With r2SCAN meta-GGA, we obtain for Au₃NaS₂ [R-3m] a total magnetic moment per atom of 0.00 μ_B/atom. Calculations on Y5Pt3 [P63/mcm] with r2SCAN meta-GGA yield a Fermi velocity (RMS average) of 2.47 10⁵ m/s. Calculations on Ti4PbC2Bi [P-6m2] with DFT (PBEsol) yield a logarithmic average phonon frequency ω_log of 23.3 meV and a λ⟨ω²⟩ of 416 meV². With r2SCAN meta-GGA, we obtain for CaGeSe2 [P21/m] an average volume per atom of 29.6 Å³ per atom.